DFT results

Crystal; Space group; Theory; Remark; Mixing energy relative to S and Se in the C2221 structure [meV per atom]
Se5S3; P1; Hartree-Fock; doubtful: it includes the strain energy of another functional's geometry; 17.48